{"compound": "P42/nmc tetragonal ZrO₂, Mg on 3.12% of cation sites, compensating O vacancies on 1.56% of O sites", "system": "Zr₃₁MgO₆₃ SQS supercell, one configuration, matched to the polar phase's (111) plane at +3% biaxial strain, own lowest-energy orientation", "method": "DFT (PBEsol)", "remark": "the same calculation in r2SCAN+rVV10 missed its lab check; the tetragonal cell is distorted, and is tetragonal only on average", "mean static relative permittivity at constant strain": 34.7, "out-of-plane static permittivity at fixed strain, fourfold axis about 55° from the film normal": 26.5, "smallest principal value of εr^S (static)": 21.4, "intermediate principal value of the clamped static dielectric tensor": 30.6, "largest principal static εr at constant strain": 52.1}
{"compound": "Hf₀.₅Zr₀.₅O₂:Ge (Pca2₁, Ge on 6.25% of cation sites)", "system": "film orientation (001), -2% biaxial strain, Hf₁₅Zr₁₅Ge₂O₆₄ simulation cell, one quasi-random structure", "method": "r2SCAN+rVV10", "remark": "not checked against measurements", "mean static relative permittivity at constant strain": 22.0, "κ along the surface normal of the film (static, fixed strain)": 25.1, "mean electronic dielectric constant": 4.87, "low-frequency dielectric constant along [100], the long axis, at constant strain": 18.3, "strain-clamped static dielectric constant εbb": 22.7, "static k value along the polar c axis at fixed strain": 25.1}
{"compound": "polar o-HfO₂ with 12.5% of the cations replaced by Eu and 3.12% of the O sites left vacant as compensation", "system": "zero stress, one Hf₂₈Eu₄O₆₂ special quasirandom structure (SQS)", "method": "r2SCAN meta-GGA", "mean static relative permittivity at constant strain": 22.6, "low-frequency dielectric constant along [100], the long axis, at constant strain": 19.8, "strain-clamped static dielectric constant εbb": 23.3, "static k value along the polar c axis at fixed strain": 24.6}
{"compound": "LaScO₃ with the perovskite structure", "system": "film with -1% equibiaxial strain in the (001) plane, P21/m symmetry, axes apc ≤ bpc, monodomain, cell fully clamped, 0 K", "method": "DFT-LDA", "remark": "not checked against measurements", "mean static relative permittivity": 28.7, "static dielectric constant perpendicular to the film": 30.5, "total (electronic + ionic) dielectric constant along a": 26.8, "static relative permittivity along the b axis": 28.9, "c-axis static dielectric constant": 30.5}